DFT (r2SCAN) predicts that ScIrAl (space group Pnma, No. 62) (NM calculation) has a volumetric mass density of 8.59 g/cm³, an atomization energy per atom of 5.95 eV per atom and a DOS at the Fermi level of 0.537 per eV per atom.